DFT results

## Mn4Ga3Ge (R3)
r2SCAN meta-GGA results
volume: 15 Å³/atom

## K4CdSbP (R3m)
r2SCAN meta-GGA results
density: 2.47 g/cm³
energy above competing phases: 21 meV/atom
cohesive energy: 2.00 eV/atom

## YBiCoO4(O2) (P-1)
r2SCAN+U+rVV10 results
largest atomic moment: 1.12 μB
magnetisation: 0.05 T
lead of parallel spins over the best other order: -20 meV per magnetic atom

## Bi2Mg10Te7 (Imm2), light: 520, lifetime: 1, gap: HSE06, bands: semilocal
AMSET (on r2SCAN's bands) results
mobility of electrons in the cell: 271.8 cm²/(V s)
mobility of holes in the cell: 15.0 cm²/(V s)

## YIn2N3 (Cmc21)
r2SCAN+rVV10 results
density: 6.15 g/cm³
energy above competing phases: 94 meV/atom
cohesive energy: 4.69 eV/atom

## SmAgUO5 (P-1)
r2SCAN meta-GGA results
density: 7.85 g/cm³
energy above competing phases: 14 meV/atom

## SrPbYTaO6 (P42/n)
r2SCAN meta-GGA results
magnetic moment: 0.0 μB/atom

## LiSbS2 (P-3m1)
HSE06 with spin-orbit coupling results
calculated band gap: 1.4 eV

## Nb5Si2 (C2/m)
r2SCAN meta-GGA results
formation energy: -0.5 eV/atom

## Y2GaP3 (Pnma)
r2SCAN+rVV10 results
volume: 22 Å³/atom

## La2ZnNiS6 (P21/c)
r2SCAN+rVV10 results
formation energy: -1.5 eV/atom

## Cs2K2LiInSn3 (Cc)
r2SCAN meta-GGA results
magnetic moment: 0.0 μB/atom